- 2H-WSe2 (P63/mmc), Ge on W's site: HSE06 closest germanium–selenium distance, charge state -2 2.51 angstrom, distance of the Ge atom from the lattice site, charge -2 0.09 angstrom